| Compound | Space group | Case | Functional | Remark | Log10 of the solubility in H atoms per host atom (100 °C) | Log10 of the solubility in H atoms per host atom (400 °C) | Log10 of the solubility in H atoms per host atom (800 °C) |
|---|---|---|---|---|---|---|---|
| ZrB2 (zirconium diboride) | P6/mmm | H in an interstitial position (H_i), at 1 bar H2, assuming no compound formation | RPBE on rescaled r2SCAN geometries | not checked against measurements | -25.1 | -15.5 | -11.1 |
| TiSi2 (titanium disilicide) | Fddd | H in an interstitial position (H_i), at 1 bar H2, assuming no compound formation | PBEsol on rescaled r2SCAN geometries | not checked against measurements | -8.0 | -5.9 | -4.9 |